{"compound": "peroxy linkage formed by self-trapped holes (charge state +2) in an amorphous oxide of In and Zn in the atomic ratio 1:3", "system": "on atoms within a few Å of an O site at the top of the valence band, originally bonded to Zn at 1.96 Å, Zn at 2.03 Å, In at 2.17 Å, In at 2.18 Å", "method": "HISS", "remark": "a learned potential made the glass; not checked against measurements, and a related check on crystals missed; one site in one model", "transition level below conduction band (+2/0) [eV]": 1.74, "transition level above valence band (+2/0) [eV]": 1.22}
{"compound": "reaction Ti(N(CH3)2)(NH2)(Cp)* → Ti(N(CH3)2)Cp(NH)* + H* on N/Ti-terminated TiN(100)", "method": "optB88-vdW//rev-vdW-DF2", "remark": "this method puts whole depositions too far uphill", "reaction energy (each species adsorbed separately) [eV]": 0.24}